Crystal	Case	Functional	Remark	HOMO energy relative to the vacuum level on the atom's side [eV]	E_LUMO − E_vac (atom side) [eV]
one In adatom on free-standing monolayer 1T-PtSe2 with one Pt vacancy	adsorbed state reached from the upper face, periodic substrate layer of 47 atoms	r²SCAN+rVV10	-	-4.75	-4.34
one Bi atom on free-standing monolayer 1H-WSe2 with one Se vacancy in the upper face	where it lands from above, in a periodic sheet of 80 atoms	HSE06+rVV10 on r²SCAN+rVV10 geometries	-	-5.41	-4.85
one Mo atom on free-standing monolayer 1H-MoS2 with Nb in place of one Mo	where it lands, in a periodic sheet of 81 atoms	HSE06+rVV10 on r²SCAN+rVV10 geometries	-	-5.45	-3.83
one iron atom on an unsupported 1T-PtSe2 monolayer with two selenium vacancies, one on each side, at the closest possible distance	adatom at its adsorption site, supercell with 46 sheet atoms	HSE06+rVV10 on r²SCAN+rVV10 geometries	-	-5.39	-4.50
single Al atom on suspended h-BN monolayer with a tetravacancy centred on one N whose 6 edge atoms are each terminated by one H	adatom at its adsorption site, supercell with 74 sheet atoms	HSE06+rVV10 on r²SCAN+rVV10 geometries	-	-3.61	-2.10
single Sr atom on freestanding pristine monolayer WS2 in the 1H phase	adatom at its adsorption site, supercell with 81 sheet atoms	HSE06+rVV10 on r²SCAN+rVV10 geometries	the spin state depends on the k-mesh	-3.54	-3.30
one magnesium atom on an unsupported, defect-free monolayer of 1T-ZrS2	adatom at its adsorption site, supercell with 48 sheet atoms	r²SCAN+rVV10	the spin state depends on the k-mesh	-4.69	-4.61
single Pd atom on suspended pristine single-layer 1H-MoS2, 2% biaxial tension applied	adatom at its adsorption site, supercell with 81 sheet atoms	r²SCAN+rVV10	-	-5.73	-4.54
single Li atom on freestanding 1H-WSe2 monolayer with two adjacent Se column vacancies (four Se atoms missing)	adatom at its adsorption site, supercell with 77 sheet atoms	r²SCAN+rVV10	-	-4.77	-4.22
W single atom on suspended monolayer h-BN containing a four-atom vacancy cluster (N + 3 nearest neighbours)	adatom at its adsorption site, supercell with 68 sheet atoms	r²SCAN+rVV10	-	-5.76	-5.20
single Al adatom on suspended monolayer 1H (trigonal prismatic) MoS2 with one Mo site occupied by Re	adatom at its adsorption site, supercell with 81 sheet atoms	r²SCAN+rVV10	-	-4.64	-4.26
one Mn atom on a free-standing trigonal-prismatic (1H) MoTe2 monolayer lacking one Te atom in the upper face and the Te atom directly beneath it	adatom at its adsorption site, supercell with 61 sheet atoms	HSE06+rVV10 on r²SCAN+rVV10 geometries	-	-4.94	-4.07